DFT results

Ga₃Al₂N₄P (Cm), Hg dopant on an Al site (site 1 of 2), 1 out of 6
functional: TASK
remark: doubtful
total spin magnetic moment of the cell: 0.336 Bohr magnetons
maximum atom-resolved spin moment: 0.058 Bohr magnetons

scheelite-type BaWO₄ (I4₁/a), Rb dopant on a Ba site, 1 out of 4
functional: RS-DDH
remark: doubtful: the k-mesh, or the interpolation on it, may be too coarse
computed width of the largest electronic gap close to EF: 5.893 eV
computed energy gap between occupied and unoccupied states: 1.103 eV

Al₂S₂Se (I4₁md), neutral Se on the S site, pure-element reservoirs, 40-atom supercell
functional: LDA
remark: doubtful: it includes the strain energy of another functional's geometry
E_f: 0.59 eV

In2Ga2S3Se (Cm), sheet, 2 layers
functional: r2SCAN+D3(BJ)
cleaving energy: 0.27 J/m²

Sc₃NiZn₂ (Cmmm)
functional: HSE06
remark: doubtful: it includes the strain energy of another functional's geometry
ΔEf: -0.42 eV atom⁻¹

Hf₂CoSn(100) surface (P2₁/m), 10.9 Å slab
functional: HSE06
DOS near EF (about ±0.2 eV): 0.507 states/eV per atom

Bi₄Ta₂O₁₁ (P-1), Zn dopant on a Bi site (site 3 of 4), 1 out of 8
functional: r2SCAN
total spin magnetic moment of the cell: 1 Bohr magnetons
maximum atom-resolved spin moment: 0.154 Bohr magnetons

La8GeTe4S3 (R-3m), neutral Te vacancy (site 1 of 2), 32-atom cell
functional: r2SCAN
DOS near EF (about ±0.4 eV): 0.513 states/eV per atom

NiCu₂Al₂, (0001)-oriented film, approximately 10 Å thick, indexed in the ordered unit cell, with Mn on the outermost Al sites
functional: HSE12s
remark: doubtful
work function φ: 4.51 eV

CaCuPd₃Zn₂ (Fmm2)
functional: r2SCAN
DOS near EF (about ±0.4 eV): 0.338 states/eV per atom
ΔH_mix relative to CaCu₄Zn₂ (I4/mmm) and CaPd₄Zn₂ (I4/mmm): -35.07 meV per atom

LaPtAs (I41md), (110) surface, 5.9 Å film
functional: r2SCAN
ionization potential: 3.67 eV

Zr₃GeO₈ (I-42m), La dopant on a Zr site (8-fold site), 1 out of 12
functional: MVS
computed width of the largest electronic gap close to EF: 4.710 eV
computed energy gap between occupied and unoccupied states: 0.000 eV